Simulation summary

bare rutile SnO2(110), ordered monolayer of the phosphonic acid C18H39O3P (R-PO(OH)2 → RPO3H* + H*, R = octadecyl, H* on a surface anion), 4.66 molecules per nm², 2 per cell by rev-vdW-DF2 (remark: sensitive to the slab's thickness; not every molecule is bonded to the surface; protons moved, so the layer isn't quite the equation's product) => number of gauche bonds in the tails 0 per cell, mean number of bonds to the surface 1 per molecule, mean bond length from the molecule's O to the surface's Sn 2.12 Å
gas-phase reaction MoCl5(OSiMe3) → MoCl5 + OSiMe3 by PBE0-D3(BJ) (remark: not checked against measurements) => bond dissociation enthalpy at 298 K 240.2 kJ/mol, reaction entropy at 298 K and 1 bar 185 J/(mol K)
amorphous SiO2 with 4.1 OH per nm², carrying the product of O-H* + MoOF4 → O-MoOF3* + HF, reaction MoOF3* + H2 → MoHF3(OH)*, 1.45 nm² cell by ωB97M-V//r²SCAN+rVV10 (remark: not checked against measurements; one patch of a glass that a learned potential made; the slab has a lower form) => activation barrier (from the adsorbed state) 2.57 eV, transition-state energy (relative to the separated reactants) 2.46 eV, reaction energy (from the separated reactants to the adsorbed products) 1.18 eV
L12 YPd3, r2SCAN structure by PBEsol => product ρλ of resistivity and mean free path (constant mean free path) 14.5 ×10⁻¹⁶ Ω m²
copper (Fm-3m), substitutional-interstitial Al-B pair (Al on the Cu site), 108-site supercell, 2.15 Å apart, sharing 4 host neighbours, B beside 5 Cu by r2SCAN => shortest B-Cu distance 1.89 Å
an isolated pair of neutral Ne and Kr atoms, lowest electronic state found, relative to the separate atoms by scalar-relativistic LDA (remark: the same calculation in r2SCAN missed its lab check on noble gases' repulsion below 80 eV) => interaction energy (0.15 Å apart) 11856.5 eV, interaction energy (0.2 Å apart) 6932.0 eV, interaction energy (0.25 Å apart) 4392.2 eV, interaction energy (0.3 Å apart) 2885.7 eV, interaction energy (0.35 Å apart) 1963.1 eV, interaction energy (0.4 Å apart) 1381.3 eV
wurtzite aluminium nitride, C–vacancy complex (CN–VAl), charge -1, spin 1/2, about Cs symmetry, nucleus: N with 3 Al at 1.87 to 1.89 Å, with the most spin by r²SCAN on HSE06 geometries (remark: this charge is never the stable one) => quadrupole coupling eQVzz/h of ¹⁴N 4.86 MHz, net spin on the atom (in its Voronoi cell) 0.740 electrons
amorphous In-Ga-Zn-O (In:Ga:Zn = 1:1:2), Zn atom (neighbours O at 2.02, 2.06, 2.11 and 2.16 Å; H at 1.76 Å; nearest metal In at 2.98 Å; 1.76 Å from the defect) at an O vacancy holding two H (charge +1; as two H on metals; the missing O was bonded to 1 In and 3 Zn; nearest metals Zn at 1.8 Å, Zn at 2.1 Å, In at 2.1 Å, Zn at 2.6 Å and Zn at 3.5 Å) by HSE06 on r²SCAN geometries (remark: a learned potential made the glass; the isotropic part lacks core polarization; this form is never the stable one in HSE06) => isotropic ⁶⁷Zn hyperfine coupling 8.4 MHz, principal ⁶⁷Zn hyperfine value (smallest in size) 1.0 MHz, principal ⁶⁷Zn hyperfine value (middle in size) 4.6 MHz, principal ⁶⁷Zn hyperfine value (largest in size) 19.7 MHz
bare (0001) surface of α-Al2O3, C atom (in C2H5; bonded to 2 H and C, and to Al of the surface) of reacted ZnEt2 (split into C2H5Zn (on O) and C2H5 (on Al)), coverage 0.73 per nm² by r²SCAN ΔSCF on r²SCAN+rVV10 geometries (remark: its lab check passed, but had no case like this; other products may be lower) => core-level C 1s binding energy (from the vacuum level of the adsorbate-free surface, calibrated to one measured line) 287.74 eV
cleavage of CH3 from Si(CH3)2(OC(CH3)(CHC(CH3)(O))) to form Si(CH3)(OC(CH3)(CHC(CH3)(O))) on Ir(111) (reactant and both products adsorbed) by RPBE//rev-vdW-DF2 (remark: not checked against measurements) => reaction energy (each species adsorbed separately) -0.37 eV
a-InGaZnO4 at a low density of 4.75 g/cm³, Ga atom (bonded to 5 O; 3.29 Å from the defect) at interstitial H (charge +1; as a hydroxyl; nearest metals Zn at 2.6 Å, In at 2.6 Å, In at 2.7 Å, Ga at 3.3 Å and Ga at 3.6 Å) by HSE06 on r²SCAN geometries (remark: such values missed their lab check; a learned potential made the glass; includes a lasting rearrangement of the glass) => quadrupole coupling C_Q of ⁷¹Ga 16.8 MHz
gas-phase dissociative ionization e⁻ + MgH(OMe) → Mg(OMe) + H⁺ + 2 e⁻ by PBE0-D3(BJ)//ωB97X-D3(BJ) (remark: not checked against measurements) => thermochemical threshold energy at 0 K 16.42 eV